## ScGa2AlO6 (No. 146), R3 order with 54% unlike pairs
PBE results
energy relative to the R3 ordering with 46% unlike pairs: -1.390 meV atom⁻¹
reciprocal of the direction-averaged inverse hole effective mass: 2.165 mₑ

## Sc2InAlO6 (No. 146), R3 order with 100% unlike pairs
rSCAN results
remark: doubtful: it includes the strain energy of another functional's geometry
energy relative to the R3 ordering with 46% unlike pairs: 7.154 meV atom⁻¹

## Li2NbSbO6 (No. 146), R3 order with 100% unlike pairs
SevenNet-0 (machine-learned potential) results
energy relative to the R3 ordering with 46% unlike pairs: -33.03 meV atom⁻¹